First-principles data

[HSE06-D3(BJ)//r²SCAN+rVV10 with a ωB97M-V cluster correction] α-cristobalite SiO2(101) with 4.9 single silanols per nm², etch step (*O)2Si(OH)2 + H2O(g) → (*O)Si(OH)3 + *OH (H2O breaking the Si-O back bond, with a neighbouring group of the surface as the proton's relay; once the site has reacted with 1 H2O), 1.63 nm² cell (remark: r2SCAN+rVV10 missed its lab check on barriers; a higher saddle may lie on the way): activation barrier (from the adsorbed state) = 2.10 eV, transition-state energy (relative to the separated reactants) = 1.42 eV, reverse barrier = 1.49 eV